We ran r2SCAN + spin-orbit coupling on Bi4F13Fr in I-4, tetragonal and found that its r2SCAN gap with the coupling is 4.82 eV.
We ran r2SCAN + spin-orbit coupling on Rb3AsS4 in I-43m and found that its r2SCAN gap with the coupling is 2.51 eV.
We ran r2SCAN + spin-orbit coupling on KTl2Cl3 in Immm and found that its r2SCAN gap with the coupling is 3.11 eV.
We ran r2SCAN + spin-orbit coupling on HO4SeTl in P2_1/m, monoclinic and found that its r2SCAN gap with the coupling is 4.14 eV.
We ran r2SCAN + spin-orbit coupling on Br2CCaN2Yb in Cm, monoclinic and found that its r2SCAN gap with the coupling is 0.66 eV.
We ran r2SCAN + spin-orbit coupling on O6PoTl6 in R-3, rhombohedral and found that its r2SCAN gap with the coupling is 1.51 eV.
When CoSc7I12 in R-3 is calculated with r2SCAN + spin-orbit coupling, the r2SCAN gap with the coupling is 0.32 eV.
When Ag25Bi3O18 in P-3 is calculated with r2SCAN + spin-orbit coupling, the r2SCAN gap with the coupling is 0.37 eV.
When ClK3OS3W in Pca2_1, orthorhombic is calculated with r2SCAN + spin-orbit coupling, the r2SCAN gap with the coupling is 2.77 eV.
We ran r2SCAN + spin-orbit coupling on AuK5P2 in P6_3/mmc, hexagonal and found that its r2SCAN gap with the coupling is 0.90 eV.
When Cl4HgRbTl in P2_1/m, monoclinic is calculated with r2SCAN + spin-orbit coupling, the r2SCAN gap with the coupling is 3.22 eV.
When N3WY in Pm, monoclinic is calculated with r2SCAN + spin-orbit coupling, the r2SCAN gap with the coupling is 1.28 eV.
When FrNa2F3 in I4/mmm is calculated with r2SCAN + spin-orbit coupling, the r2SCAN gap with the coupling is 5.95 eV.
We ran r2SCAN + spin-orbit coupling on AsBaS4Tl in P2_1/m, monoclinic and found that its r2SCAN gap with the coupling is 1.87 eV.
We ran r2SCAN + spin-orbit coupling on ordered Rb0.25Na0.75BeCl3 in R32, rhombohedral and found that its r2SCAN gap with the coupling is 6.23 eV.
When Ga2Na8O7 in P2_1/c, monoclinic is calculated with r2SCAN + spin-orbit coupling, the r2SCAN gap with the coupling is 2.99 eV.
When SrSnS2 in Pmn21 is calculated with r2SCAN + spin-orbit coupling, the r2SCAN gap with the coupling is 0.80 eV.
When BiCl6Tl3 in P4_2/m, tetragonal is calculated with r2SCAN + spin-orbit coupling, the r2SCAN gap with the coupling is 2.46 eV.
When ordered WTe1.5Se0.5 in P-6m2, hexagonal is calculated with r2SCAN + spin-orbit coupling, the r2SCAN gap with the coupling is 0.12 eV.
When BiCa2O6Rh in P2_1/c, monoclinic is calculated with r2SCAN + spin-orbit coupling, the r2SCAN gap with the coupling is 0.53 eV.
We ran r2SCAN + spin-orbit coupling on HgRbS3Y in Cmcm, orthorhombic and found that its r2SCAN gap with the coupling is 2.34 eV.
We ran r2SCAN + spin-orbit coupling on BaCl2O6 in Fdd2, orthorhombic and found that its r2SCAN gap with the coupling is 5.87 eV.
When C14H18O10S2 in P-1 is calculated with r2SCAN + spin-orbit coupling, the r2SCAN gap with the coupling is 3.28 eV.
When FrS8Sc5 in C2/m, monoclinic is calculated with r2SCAN + spin-orbit coupling, the r2SCAN gap with the coupling is 1.86 eV.